Calculated properties

adsorbate-free Ir(111) surface, ordered monolayer of the alcohol C4H10O (R-OH → RO* + ½ H2, R = butyl), packing density 3.93 molecules/nm², 1 per supercell by BEEF-vdW on rev-vdW-DF2 geometries (remark: this kind of calculation missed its lab check; such changes were mostly too negative) → Φ_coated − Φ_uncoated -0.92 eV
bulk solid phase of Cu2O (space group Pn-3m), etch reaction 1/2 Cu2O(s) + HCl(g) + CO(g) → CuCl(CO)(g) + 0.5 H2O(g) by HSE06-D3(BJ)//r2SCAN+rVV10 (remark: only r2SCAN+rVV10 has a lab check's verdict) → overall reaction energy per atom removed -0.26 eV
reactant adduct in the vapor-phase ligand-exchange step Nb(CH3)3Cl2 + Zn(C2H5)2 → Nb(C2H5)(CH3)3Cl + Zn(C2H5)Cl, in the singlet electronic state by ωB97X-D3(BJ) → Zn-Cl internuclear distance for the bond formed in going from reactants to products 2.95 angstrom, zinc-chlorine bond order from Mayer analysis for the bond that the reaction forms 0.09
O at an interstitial site in low-density amorphous InGaZnO4, ρ = 5.53 g cm⁻³, at a site where it rests at charge 0 as a peroxide ion, with O bonded to Zn at 2.00 Å, In at 2.16 Å, and O bonded to Zn at 2.06 Å, Zn at 2.11 Å, In at 2.28 Å, Fermi level at the conduction band minimum, against ½O2 by r²SCAN (remark: a learned potential made the glass; not checked against measurements, and a related check on crystals missed; a single hole may be bound too weakly; one site in one model) → formation energy in charge state -1 0.10 eV